{"compound": "Fe3Al3Si2", "space_group": "Pnna", "system": "(013) surface plane", "method": "RPBE", "E_ad of N using RPBE [eV]": -0.51}
{"compound": "Mn2Co5Ir13", "space_group": "P3m1", "system": "(0001) surface plane, slab: large", "method": "RPBE", "E_ad of N using RPBE [eV]": -0.49, "E_ad of O using RPBE [eV]": 0.59, "RPBE adsorption energy difference E_ads(N) − E_ads(O) [eV]": -1.07}
{"compound": "rock-salt ScAs", "space_group": "Fm-3m", "system": "(100) surface", "method": "RPBE", "E_ad of N using RPBE [eV]": 1.35}
{"compound": "LaNiZn", "space_group": "P-62m", "system": "(11-21) surface plane", "method": "RPBE", "E_ad of N using RPBE [eV]": -0.89, "RPBE-calculated adsorption energy E_ads for N2 [eV]": -0.44, "RPBE ΔΔE_ads (N − N2) [eV]": -0.46}